First-principles data

orthorhombic ordered In0.8Al0.2P0.8Sb0.2 (No. 44), under 1 GPa / DFT-PBEsol (remark: doubtful) / k at 589 nm: 0.581
tetragonal ordered W0.75Mo0.25O3 (No. 107) / evGW0@r2SCAN (remark: doubtful) / k at 589 nm: 0.030